Ga2AgPtSr (P4/nmm), (100) facet, 4.4 Å thick film
functional: HSE12s
remark: doubtful: it includes the strain energy of another functional's geometry
surface energy: 0.87 J/m²

Ni2La2O5 (P42/m), (101) facet, 8.3 Å thick film
functional: DFT-PBEsol
remark: doubtful: the cell isn't fully relaxed
surface energy: 1.22 J/m²

cadmium(II) selenide (Pmmn), (100) facet, 8.6 Å thick film
functional: DFT (LDA)
remark: doubtful: it includes the strain energy of another functional's geometry
surface energy: 0.37 J/m²

Cu5AgNi (R3m), (11-20) facet, 6.5 Å thick film
functional: EAM (force field)
surface energy: 1.51 J/m²

Ta9Nb2 (C2/m), (001) surface, 10.9 Å film
functional: DFT-PBEsol
surface energy: 3.01 J/m²

Ti3Hf2CN4 (I4mm), (110) facet, 6.5 Å thick film
functional: DFT-r2SCAN
surface energy: 1.52 J/m²

Mg5Rh4Pt (P4/mmm), (110) surface, 8.7 Å film
functional: DFT-HSE06
remark: doubtful: it includes the strain energy of another functional's geometry
surface energy: 1.62 J/m²

Pb3Se2Te (P-3m1), (10-10) facet, 11.4 Å thick film
functional: DFT-r2SCAN
surface energy: 0.38 J/m²

Lu2MoO6 (I-42m), (101) surface, 15.4 Å film
functional: r2SCAN+rVV10
surface energy: 1.12 J/m²

InCuY (P-62m), (10-10) facet, 12.9 Å thick film
functional: DFT (LDA)
remark: doubtful: it includes the strain energy of another functional's geometry
surface energy: 1.58 J/m²

In4NiPt2 (R-3m), (10-11) facet, 3.6 Å thick film
functional: DFT (LDA)
remark: doubtful: it includes the strain energy of another functional's geometry
surface energy: 1.07 J/m²

CuBaGe3 (I4mm), (100) facet, 6.8 Å thick film
functional: PBEsol+SOC
remark: doubtful: it includes the strain energy of another functional's geometry
surface energy: 0.77 J/m²

PdCeP (P63/mmc), (11-20) facet, 4.1 Å thick film
functional: DFT-PBEsol
surface energy: 1.46 J/m²

B3N2As (I-4m2), (100) surface, 8.5 Å film
functional: LAK
remark: doubtful: it includes the strain energy of another functional's geometry
surface energy: 0.26 J/m²

CdSnCl6 (R-3), (11-20) surface, 9.4 Å film
functional: BEEF-vdW
remark: doubtful: it includes the strain energy of another functional's geometry
surface energy: 0.24 J/m²

Al3InBAs5 (R3m), (11-20) facet, 5.9 Å thick film
functional: DFT-r2SCAN
surface energy: 0.59 J/m²